PBEsol gives a (1 1 0)-oriented surface of PdPt2Ni in Pmmm (8.9 Å film) a workfunction of 5.5 eV. PBEsol gives ilmenite-type MgSiO3 an a-axis lattice constant of 4.748 Å and a lattice parameter c of 13.58 Å. In experiments on it, a = 4.72, c = 13.52 Å (ilmenite). PBEsol predicts that InGaAl2O6 in Cm has an incompressibility of 161 GPa. r²SCAN predicts that the (110) surface of CaH2 in Fm-3m (11.4 Å film) (remark: doubtful: it includes the strain energy of another functional's geometry) has a surface energy of 0.6 J/m2. rev-vdW-DF2 gives NbCu2 in Fd-3m (remark: doubtful) an electronic DOS in a window of about ±0.4 eV centered on the Fermi energy of 1.256 states/eV per atom. SevenNet-l3i5 (machine-learned potential) gives the neutral oxygen interstitial (O(i)) in PdAu in R-3m (under +1% of biaxial strain in the (0001) plane ({111} on the underlying cubic axes), 32-atom cell, Au-rich) a ΔEf of 0.5 eV. RPBE+D3(BJ) predicts that a (0 0 1)-oriented surface of orthorhombic CsAgCl2 (8.7 Å film) has an IP of 5.3 eV. PBE gives NiAgAl2 in R3m an electronic DOS in a window of about ±0.2 eV centered on the Fermi energy of 0.496 states/eV per atom and a mean magnitude of the group velocity on the Fermi surface of 5.273 10⁵ m/s.